DFT results

[r2SCAN+rVV10] Fm-3m LaSe(100) on I4/mmm HfH2(101): work of interfacial separation = 1.15 J m⁻², shortest nearest-neighbour distance across the interface = 2.37 Å, junction contact potential = -1.52 eV
[r2SCAN+rVV10] Co(0001) on ZrO2(101) (tetragonal zirconia structure) (remark: this method failed a lab check: a work of adhesion's change between two substrates): work of separation (WoS) = 1.34 J m⁻², work of adhesion (capped at twice the metal surface energy) = 1.34 J m⁻², contact angle θ = 118 ° [experimental value: Co on ZrO2: work of adhesion = 1.26 J/m² (liquid metal, in Ar + H2, sessile drop contact angle)]
[r2SCAN+rVV10] tetragonal TiAlN2(001) [rock salt (100)]/rutile-type RuO2(110) interface: work of interfacial separation = 3.45 J m⁻², shortest nearest-neighbour distance across the interface = 1.73 Å, junction contact potential = -2.84 eV
[r2SCAN with HSE06 band edges] Ca–Ga2AsSb(110) interface (remark: this method failed a lab check: a barrier's change between two contacts on one III–V crystal; this method failed a lab check: a barrier's change between two nitrides or other such compounds on Si or Ge): n-type Schottky barrier = 0.0820 eV, p-type Schottky barrier = 0.330 eV
[r2SCAN+rVV10 with HSE06 band edges] PuBr3-type DyCl3(021) on an anosovite-type Ta3N5(001) substrate, lattice match 2 (remark: 4f levels left out): valence-band edge of DyCl3 above that of Ta3N5 = -2.41 eV, conduction-band edge of DyCl3 above that of Ta3N5 = 0.144 eV
[r2SCAN+rVV10] film of Rh(111) on polar orthorhombic hafnia-structured HfO2(100): equilibrium interface separation deq = 1.64 Å
[r2SCAN+rVV10 with HSE06 band edges] body-centered cubic K(100) on top of orthorhombic GeAsSe(001) (remark: this method failed a lab check: a barrier's change between two metals on one substrate): n-type Schottky barrier = 0.527 eV, p-type Schottky barrier = 1.75 eV
[r2SCAN+rVV10] Cmc21 Si2N2O(110) on F-43m SiC(110): work of interfacial separation = 2.14 J m⁻², shortest nearest-neighbour distance across the interface = 1.50 Å, interfacial dipole energy = 0.00445 eV
[r2SCAN+rVV10] cubic TiN(100)/tetragonal CdZnTe2(112) [zincblende (110)] interface: shortest nearest-neighbour distance across the interface = 2.90 Å, interfacial dipole energy = -1.72 eV
[r2SCAN+rVV10] Fm-3m Co2MnAl(100) on Pnma Ir2Si(100): work of interfacial separation = 4.37 J m⁻², shortest nearest-neighbour distance across the interface = 2.48 Å, junction contact potential = -0.704 eV
[r2SCAN+rVV10] tetragonal Sn(101)/hexagonal TiB2(10-11) interface: work of interfacial separation = 1.96 J m⁻², shortest nearest-neighbour distance across the interface = 2.35 Å, junction contact potential = -0.150 eV
[r2SCAN+rVV10] trigonal BaMg2Sb2(0001)/tetragonal Sm2O2Te(102) interface: work of interfacial separation = 0.912 J m⁻², shortest nearest-neighbour distance across the interface = 2.01 Å, interfacial dipole energy = 1.09 eV
[r2SCAN+rVV10] rhombohedral LaCuO2(01-12)/cubic ZnSe(110) interface, lattice match 2: work of interfacial separation = 0.616 J m⁻², shortest nearest-neighbour distance across the interface = 1.96 Å, interfacial dipole energy = -1.09 eV
[r2SCAN+rVV10] SrPd2Bi2 (P21/m): total magnetic moment per atom = 0.00 μ_B/atom
[r2SCAN+rVV10 with HSE06 band edges] Pbcn W2C(101) on P42/nmc ZrO2(101) (remark: this method failed a lab check: a barrier's change between two metals on one substrate): n-type Schottky barrier = 1.61 eV, p-type Schottky barrier = 4.08 eV
[r2SCAN+rVV10 with HSE06 band edges] monoclinic ScTaO4(010) on a hexagonal ZnO(10-10) substrate: valence-band edge of ScTaO4 above that of ZnO = -1.30 eV, conduction-band edge of ScTaO4 above that of ZnO = 1.97 eV